Relaxed structures from a DFT study of Mn on In's site at the In core of the 90° Shockley partial in InP (F-43m)

They can include metastable forms and reference structures, such as a clean host or a free molecule. Learned potentials proposed many of the starting structures, and made any amorphous part.

The defect in the dipole's cell (In287MnP288, charge +2, net moment 4 μB), relaxed in r2SCAN:
576
Lattice="20.4103 -20.5032 0.021 22.9027 20.5032 -0.0398 0 0 16.707" pbc="T T T"
P 11.415 -10.68 0.023
P 21.137 -7.268 0
P 28.302 -7.254 0
In 8.973 -6.363 0.014
In 23.546 -6.402 -0.002
In 30.703 -6.421 0.022
P 30.783 -3.857 0.008
P 37.702 -3.926 -0.002
P 8.902 -3.791 0.016
In 3.989 -2.98 0.007
P 3.627 -0.432 0.027
In 8.392 0.457 0.025
In 15.027 0.673 -0.009
P 36.885 2.932 -0.009
In 17.343 3.902 -0.014
In 24.474 3.867 -0.017
P 17.411 6.437 0
P 24.589 6.421 -0.009
P 31.879 6.354 0.038
In 34.305 7.238 -0.007
In 19.818 7.277 -0.007
In 27.014 7.268 -0.002
P 12.652 9.811 -0.009
P 19.834 9.827 0.002
P 27.055 9.831 -0.007
In 15.047 10.642 0.032
In 22.234 10.693 -0.011
In 29.476 10.687 0.007
P 22.191 13.251 -0.016
P 29.459 13.257 -0.014
In 17.399 14.032 -0.005
In 24.597 14.106 -0.022
In 19.65 17.494 -0.033
In 31.864 3.775 0.111
P 15.011 13.185 0.088
In 33.189 -3.082 0.288
P 33.939 -0.613 0.901
P 36.013 -0.627 1.741
In 12.665 -6.353 2.043
P 12.734 -3.767 1.968
P 30.043 -0.495 2.004
P 22.917 -0.43 2.049
In 25.368 0.447 1.986
In 40.879 0.446 2.028
In 11.502 0.654 1.988
In 6.755 3.914 2.047
In 9.048 7.316 2.044
In 23.24 17.512 2.046
P 22.885 20.061 2.022
P 17.64 -17.51 2.085
In 20.05 -16.652 2.088
P 19.919 -14.098 2.091
P 27.081 -14.05 2.071
In 15.031 -13.277 2.098
In 22.323 -13.244 2.088
P 15.035 -10.695 2.093
P 22.287 -10.687 2.087
P 29.445 -10.654 2.081
In 31.857 -9.881 2.091
In 10.209 -9.787 2.116
In 17.462 -9.836 2.095
In 24.684 -9.822 2.086
P 17.515 -7.264 2.097
P 24.72 -7.267 2.084
P 31.847 -7.347 2.093
P 10.224 -7.198 2.106
In 19.943 -6.415 2.088
In 27.117 -6.414 2.083
P 27.223 -3.858 2.073
P 5.247 -3.812 2.107
P 20.09 -3.849 2.088
In 36.52 -3.139 2.101
In 15.233 -3.003 2.051
In 22.519 -2.975 2.075
In 29.621 -3.035 2.091
In 7.666 -2.916 2.129
P 15.743 -0.454 2.098
In 4.847 0.436 2.109
In 18.207 0.433 2.083
P 4.407 2.975 2.072
P 18.461 2.983 2.074
P 25.691 2.992 2.057
P 11.361 3.15 2.072
In 35.548 3.712 2.079
In 28.153 3.822 2.069
In 13.772 3.938 2.126
In 20.878 3.855 2.072
P 35.508 6.309 2.069
P 20.989 6.409 2.082
P 28.233 6.388 2.079
P 13.824 6.465 2.085
In 30.67 7.229 2.13
In 16.233 7.267 2.099
In 23.396 7.281 2.081
P 16.242 9.808 2.115
P 23.434 9.839 2.08
P 30.699 9.811 2.095
In 18.636 10.664 2.092
In 25.847 10.698 2.08
P 18.591 13.215 2.092
P 25.821 13.261 2.07
In 20.978 14.088 2.074
In 28.238 14.126 2.076
P 20.852 16.644 2.055
In 34.229 -6.53 2.223
P 7.333 -0.36 2.199
P 33.032 2.882 2.249
P 34.17 -3.995 2.41
In 32.35 0.415 2.647
P 12.354 -0.501 4.037
P 39.592 -0.435 4.049
In 28.817 0.428 4.036
In 37.105 0.425 3.989
In 11.601 -2.989 4.129
P 3.58 -0.444 4.144
P 26.425 -0.436 4.126
In 1.164 0.431 4.136
P 36.859 2.967 4.147
In 39.301 3.833 4.128
In 24.486 3.855 4.147
P 10.242 6.54 4.142
P 24.452 16.65 4.139
In 19.65 17.528 4.131
P 21.237 -17.524 4.178
In 23.63 -16.659 4.181
P 16.281 -14.109 4.18
P 23.508 -14.108 4.179
In 18.702 -13.253 4.178
In 25.894 -13.241 4.178
P 11.419 -10.694 4.195
P 18.678 -10.691 4.178
P 25.852 -10.693 4.176
In 28.242 -9.852 4.173
In 13.834 -9.793 4.178
In 21.092 -9.836 4.176
P 21.138 -7.275 4.173
P 28.246 -7.315 4.174
P 13.861 -7.205 4.163
In 30.66 -6.583 4.186
In 16.307 -6.38 4.179
In 23.544 -6.407 4.171
In 9.021 -6.274 4.199
P 30.641 -4.062 4.164
P 37.714 -3.899 4.202
P 16.418 -3.802 4.182
P 23.679 -3.848 4.164
P 9.045 -3.661 4.204
In 3.951 -2.991 4.182
In 18.891 -2.983 4.17
In 26.086 -2.984 4.159
P 19.289 -0.438 4.203
In 21.746 0.437 4.154
In 14.709 0.468 4.246
P 29.346 2.946 4.181
P 14.929 3.004 4.167
P 22.058 2.985 4.155
P 7.859 3.114 4.163
In 17.33 3.859 4.178
In 10.21 4.022 4.202
P 31.874 6.344 4.242
P 17.404 6.405 4.184
P 24.602 6.416 4.161
In 34.308 7.221 4.163
In 12.65 7.311 4.177
In 19.805 7.262 4.173
In 27.025 7.274 4.164
P 12.644 9.843 4.174
P 19.829 9.813 4.176
P 27.073 9.843 4.163
In 15.054 10.628 4.212
In 22.226 10.682 4.169
In 29.496 10.716 4.176
P 22.181 13.238 4.162
P 29.503 13.3 4.161
In 17.401 14.05 4.186
In 24.584 14.094 4.156
In 31.846 3.765 4.332
P 15.032 13.163 4.264
In 8.371 0.604 4.371
In 32.927 -3.119 4.488
P 32.249 -0.631 5.127
In 10.822 0.609 5.734
P 30.168 -0.628 5.945
P 36.136 -0.5 6.134
In 40.843 0.431 6.145
In 29.582 -3.122 6.238
P 22.901 -0.433 6.249
In 25.324 0.46 6.238
P 25.667 3.002 6.248
P 11.423 3.057 6.199
In 20.889 3.846 6.25
In 28.114 3.85 6.241
P 13.831 6.439 6.246
In 9.044 7.321 6.244
P 25.803 13.238 6.243
In 20.979 14.098 6.247
In 28.216 14.094 6.243
P 20.845 16.656 6.224
In 23.234 17.523 6.225
P 22.883 20.075 6.187
P 17.611 -17.521 6.262
In 20.029 -16.666 6.267
P 19.907 -14.109 6.271
P 27.076 -14.057 6.282
In 22.313 -13.254 6.271
In 15.075 -13.233 6.271
P 15.053 -10.664 6.264
P 22.279 -10.696 6.268
P 29.443 -10.647 6.268
In 31.852 -9.86 6.288
In 10.213 -9.791 6.282
In 17.478 -9.821 6.264
In 24.675 -9.831 6.265
P 17.525 -7.255 6.255
P 24.707 -7.277 6.263
P 31.847 -7.324 6.298
P 10.228 -7.202 6.281
In 19.951 -6.409 6.259
In 27.106 -6.442 6.266
In 12.667 -6.338 6.277
P 5.203 -3.854 6.264
P 27.187 -3.89 6.259
P 20.093 -3.848 6.251
P 12.739 -3.748 6.297
In 22.519 -2.977 6.252
In 36.515 -3.047 6.274
In 7.607 -2.937 6.272
In 15.237 -2.935 6.3
P 7.004 -0.44 6.282
In 4.632 0.425 6.283
In 18.107 0.435 6.311
P 4.372 2.979 6.261
P 18.48 2.976 6.261
In 35.644 3.836 6.278
In 6.73 3.901 6.274
In 13.805 3.897 6.266
P 20.994 6.403 6.257
P 28.222 6.409 6.26
P 35.559 6.396 6.254
In 16.231 7.264 6.277
In 23.4 7.269 6.25
In 30.656 7.254 6.306
P 16.243 9.807 6.298
P 23.431 9.827 6.254
P 30.695 9.827 6.27
In 18.638 10.658 6.266
In 25.843 10.678 6.252
P 18.599 13.206 6.265
In 34.24 -6.519 6.367
P 15.648 -0.391 6.423
P 33.22 2.938 6.43
P 34.196 -3.978 6.483
In 33.852 0.463 6.818
P 10.526 -0.469 8.04
P 26.623 -0.428 8.248
In 29.117 0.437 8.186
In 37.377 0.401 8.169
P 13.89 -7.238 8.346
P 16.471 -3.846 8.348
P 23.688 -3.837 8.342
In 18.918 -2.993 8.349
In 26.096 -2.956 8.339
In 11.264 -2.932 8.279
P 39.77 -0.451 8.282
In 21.732 0.441 8.334
P 36.886 2.931 8.346
P 7.929 2.978 8.32
P 22.055 2.986 8.345
P 29.381 2.977 8.308
P 15 3.102 8.343
In 39.302 3.845 8.326
In 10.268 3.931 8.286
In 17.373 3.912 8.349
In 24.477 3.864 8.34
P 24.589 6.418 8.346
P 10.247 6.469 8.306
In 34.306 7.236 8.346
In 12.646 7.279 8.331
In 19.833 7.29 8.348
P 12.648 9.813 8.34
P 27.048 9.821 8.347
In 22.239 10.697 8.343
P 29.438 13.234 8.338
P 22.187 13.253 8.338
In 17.399 14.034 8.349
In 24.591 14.103 8.332
P 24.462 16.659 8.314
In 19.651 17.496 8.322
P 21.226 -17.526 8.361
In 23.617 -16.658 8.371
P 16.284 -14.099 8.364
P 23.513 -14.101 8.363
In 18.704 -13.246 8.361
In 25.893 -13.203 8.362
P 11.416 -10.683 8.376
P 18.676 -10.683 8.356
P 25.874 -10.654 8.356
In 13.84 -9.814 8.36
In 21.09 -9.83 8.355
In 28.27 -9.802 8.357
P 21.137 -7.267 8.35
P 28.301 -7.251 8.357
In 8.947 -6.391 8.37
In 16.329 -6.406 8.352
In 23.545 -6.4 8.351
In 30.703 -6.421 8.375
P 30.784 -3.857 8.361
P 37.703 -3.923 8.352
P 8.851 -3.833 8.365
In 3.967 -2.985 8.36
P 19.316 -0.453 8.359
P 3.571 -0.442 8.421
In 1.135 0.425 8.357
In 8.151 0.404 8.377
P 17.439 6.449 8.358
P 31.879 6.353 8.391
In 27.013 7.26 8.353
P 19.842 9.837 8.356
In 15.044 10.643 8.385
In 29.469 10.67 8.361
P 15.011 13.187 8.441
In 14.506 0.596 8.54
In 31.863 3.774 8.464
In 33.19 -3.082 8.641
P 33.941 -0.612 9.254
In 11.999 0.635 9.771
P 36.015 -0.627 10.095
P 12.732 -3.709 10.314
In 25.382 0.448 10.337
P 17.637 -17.511 10.446
P 19.917 -14.099 10.449
P 27.09 -14.075 10.432
In 22.32 -13.243 10.45
P 22.286 -10.686 10.443
P 29.447 -10.669 10.435
In 31.855 -9.881 10.441
In 17.463 -9.84 10.446
In 24.683 -9.82 10.445
P 17.519 -7.271 10.446
P 24.719 -7.264 10.438
P 31.845 -7.348 10.446
In 19.945 -6.418 10.441
In 27.116 -6.412 10.439
In 12.664 -6.301 10.398
P 20.096 -3.855 10.44
P 27.222 -3.855 10.427
In 22.521 -2.974 10.429
In 29.621 -3.035 10.444
In 15.254 -2.942 10.41
P 30.042 -0.494 10.355
P 22.94 -0.433 10.396
In 40.878 0.445 10.397
P 4.409 2.972 10.429
P 18.482 2.977 10.44
P 25.696 2.994 10.415
P 11.424 3.076 10.356
In 35.547 3.711 10.433
In 28.156 3.823 10.425
In 6.772 3.881 10.394
In 20.883 3.853 10.436
In 13.779 3.978 10.383
P 35.507 6.308 10.423
P 20.995 6.408 10.438
P 28.235 6.389 10.435
P 13.84 6.502 10.432
In 9.06 7.296 10.394
In 16.246 7.284 10.442
In 23.398 7.28 10.436
P 23.433 9.838 10.434
P 30.703 9.811 10.449
In 18.641 10.673 10.445
In 25.845 10.693 10.434
P 18.593 13.223 10.447
P 25.813 13.255 10.424
In 20.98 14.091 10.43
In 28.228 14.114 10.428
P 20.852 16.647 10.412
In 23.24 17.512 10.406
P 22.883 20.061 10.412
In 20.047 -16.653 10.454
In 15.03 -13.278 10.453
P 15.036 -10.697 10.451
In 10.214 -9.784 10.467
P 10.232 -7.196 10.451
P 5.227 -3.827 10.456
In 36.521 -3.139 10.456
In 7.645 -2.939 10.485
P 15.801 -0.438 10.499
In 4.812 0.43 10.495
In 18.196 0.427 10.466
In 30.672 7.229 10.485
P 16.249 9.823 10.467
In 34.228 -6.53 10.576
P 7.28 -0.393 10.614
P 33.031 2.882 10.603
P 34.17 -3.994 10.764
In 32.349 0.415 10.999
P 11.976 -0.321 12.225
In 37.099 0.426 12.345
P 39.585 -0.437 12.411
In 28.822 0.429 12.39
P 21.252 -17.523 12.538
In 23.648 -16.662 12.542
P 16.279 -14.111 12.535
P 23.514 -14.109 12.536
In 18.699 -13.254 12.534
In 25.904 -13.249 12.53
P 11.418 -10.691 12.549
P 18.677 -10.693 12.532
P 25.856 -10.699 12.529
In 28.247 -9.858 12.524
In 13.83 -9.782 12.528
In 21.09 -9.837 12.531
P 21.138 -7.276 12.527
P 28.247 -7.32 12.527
P 13.858 -7.192 12.509
In 30.66 -6.585 12.541
In 16.311 -6.394 12.527
In 23.543 -6.405 12.525
In 9.024 -6.281 12.54
P 30.64 -4.063 12.518
P 16.428 -3.827 12.524
P 23.682 -3.847 12.517
P 9.053 -3.679 12.538
In 3.961 -2.995 12.54
In 18.896 -2.996 12.523
In 26.087 -2.981 12.513
In 11.578 -2.858 12.451
P 19.368 -0.461 12.536
P 26.431 -0.434 12.482
In 1.187 0.433 12.521
In 14.475 0.449 12.491
In 21.798 0.437 12.511
P 29.349 2.947 12.536
P 14.879 2.99 12.47
P 22.067 2.988 12.519
P 36.857 2.967 12.502
P 7.935 3.071 12.494
In 17.284 3.84 12.506
In 39.298 3.833 12.485
In 24.492 3.859 12.507
In 10.294 3.959 12.469
P 17.397 6.393 12.529
P 24.604 6.419 12.518
P 10.262 6.495 12.48
In 34.308 7.224 12.517
In 12.649 7.321 12.515
In 19.797 7.255 12.522
In 27.027 7.276 12.519
P 19.828 9.809 12.529
P 27.073 9.844 12.518
P 12.643 9.851 12.527
In 22.225 10.681 12.523
In 29.496 10.717 12.528
P 22.183 13.238 12.517
P 29.504 13.298 12.51
In 17.401 14.051 12.541
In 24.586 14.094 12.511
P 24.459 16.651 12.497
In 19.65 17.527 12.488
P 37.714 -3.899 12.557
P 3.611 -0.446 12.559
P 31.875 6.346 12.597
In 15.054 10.63 12.563
P 15.032 13.165 12.618
In 8.56 0.578 12.661
In 31.847 3.767 12.686
In 32.927 -3.12 12.842
P 32.249 -0.632 13.48
Mn 11.073 0.658 14.173
P 30.168 -0.629 14.3
P 36.129 -0.501 14.488
In 40.842 0.432 14.501
In 13.727 3.909 14.517
P 22.881 20.072 14.548
P 17.616 -17.52 14.616
In 20.035 -16.665 14.621
P 19.908 -14.108 14.625
P 27.099 -14.074 14.625
In 22.314 -13.253 14.623
In 15.072 -13.232 14.623
P 15.052 -10.663 14.611
P 22.279 -10.695 14.621
P 29.451 -10.662 14.616
In 31.854 -9.862 14.644
In 10.215 -9.786 14.637
In 17.478 -9.826 14.618
In 24.675 -9.83 14.613
P 17.527 -7.262 14.608
P 24.706 -7.276 14.615
P 10.23 -7.195 14.63
In 19.952 -6.416 14.614
In 27.106 -6.443 14.617
In 12.66 -6.31 14.612
P 20.099 -3.856 14.606
P 27.187 -3.89 14.613
P 5.237 -3.834 14.62
P 12.714 -3.713 14.615
In 29.582 -3.122 14.591
In 7.658 -2.953 14.611
In 15.224 -2.999 14.632
In 22.525 -2.98 14.607
In 36.513 -3.047 14.629
P 15.673 -0.445 14.577
P 22.925 -0.438 14.614
In 4.789 0.432 14.639
In 18.165 0.429 14.58
In 25.341 0.461 14.599
P 4.428 2.977 14.608
P 11.379 3.012 14.554
P 18.447 2.977 14.602
P 25.674 3.004 14.606
In 20.871 3.847 14.6
In 35.642 3.837 14.632
In 6.794 3.881 14.603
In 28.119 3.854 14.597
P 13.823 6.445 14.594
P 20.986 6.402 14.609
P 28.224 6.413 14.616
P 35.557 6.397 14.608
In 9.066 7.302 14.573
In 16.225 7.261 14.612
In 23.396 7.271 14.604
P 16.241 9.804 14.65
P 23.433 9.83 14.609
P 30.698 9.833 14.624
In 18.637 10.654 14.616
In 25.847 10.686 14.606
P 18.6 13.203 14.619
P 25.816 13.248 14.597
In 20.98 14.096 14.602
In 28.233 14.107 14.595
P 20.849 16.655 14.579
In 23.239 17.521 14.581
P 31.847 -7.326 14.653
In 34.239 -6.521 14.721
P 7.233 -0.417 14.652
In 30.658 7.258 14.661
P 34.194 -3.979 14.838
P 33.219 2.938 14.784
In 33.848 0.463 15.173
P 10.951 -0.333 16.47
In 29.12 0.437 16.543
In 37.371 0.401 16.52
P 39.761 -0.454 16.63
P 26.626 -0.43 16.612
In 10.276 3.967 16.614
P 21.247 -17.524 16.706
In 23.642 -16.661 16.709
P 16.283 -14.097 16.715
P 23.521 -14.103 16.708
In 18.703 -13.244 16.714
In 25.899 -13.203 16.694
P 18.675 -10.682 16.712
P 25.876 -10.654 16.701
In 13.84 -9.814 16.705
In 21.09 -9.83 16.709
In 28.273 -9.805 16.7
P 13.886 -7.237 16.679
In 16.328 -6.418 16.702
P 16.47 -3.851 16.694
P 23.69 -3.84 16.698
In 18.922 -3 16.696
In 26.097 -2.958 16.694
In 11.322 -2.893 16.659
P 19.303 -0.453 16.682
In 1.174 0.428 16.689
In 21.732 0.44 16.679
P 7.953 2.998 16.696
P 22.047 2.986 16.69
P 29.383 2.976 16.663
P 14.887 3.151 16.678
In 39.301 3.847 16.677
P 10.251 6.492 16.671
In 12.653 7.279 16.686
P 24.479 16.665 16.668
